First-principles data

| Crystal | System | Method | ΔH_sol(Mg on Mo site) [eV] | ΔH_sol(Mg on Mo site) at saturation [eV] | Change in supercell volume on replacing one molybdenum atom with magnesium [Å³] |
|---|---|---|---|---|---|
| bcc molybdenum | isolated Mg impurity | r²SCAN | 0.79 | 0.79 | 0.5 |